First-principles data

* K4Ta3O10 (I4/mmm): r²SCAN shear modulus G 67 GPa, Young's modulus 169 GPa
* NaSi2N3 (Cmc2_1), (010) facet: r2SCAN+rVV10 surface energy σ 2.0 J m⁻²